{"compound": "unsupported (011) nanosheet comprising 10 cationic layers of orthorhombic Pca21-HfO2", "system": "polar axis c, bare", "method": "PBEsol on r2SCAN+rVV10 geometries", "remark": "not checked against measurements; includes the effect of the field from its faces' net charge; it may have no barrier to the lower form; only metastable", "slab energy in excess of the bulk crystal divided by the total area of both surfaces [J/m²]": 1.857, "total energy relative to the bulk m-phase (P21/c) [meV per cation]": 490.4}
{"compound": "free-standing ZrO2 slab (parent phase: monoclinic P21/c, orientation: (001), cation layers: 2)", "system": "in-plane lattice relaxed, with areas as cut, bare", "method": "HSE06 on r2SCAN+rVV10 geometries", "remark": "not checked against measurements; the film left that phase as it relaxed, and what it became depends on the search", "slab energy in excess of the bulk crystal divided by the total area of both surfaces [J/m²]": 0.675, "total energy relative to the bulk m-phase (P21/c) [meV per cation]": 565.7, "absolute electrostatic potential energy difference between the vacuum regions on either side of the slab [eV]": 0.00}
{"compound": "unsupported (101) nanosheet comprising 8 cationic layers of orthorhombic Pca21-Hf0.5Zr0.5O2", "system": "polar axis c, Hf and Zr in alternate planes, with 4 H2O taken up on each face per 37 Å² cell", "method": "r2SCAN+rVV10", "remark": "not checked against measurements; includes the effect of the field from its faces' net charge; it may have no barrier to the lower form; only metastable", "slab energy in excess of the bulk crystal and free H2O at 0 K, divided by the total area of both surfaces [J/m²]": -0.322, "relative energy ΔE taking the bulk m-phase (P21/c) and isolated H2O at 0 K as zero [meV per cation]": -53.8, "relative energy (vs. this slab's lowest-energy structure found) [meV per cation]": 31}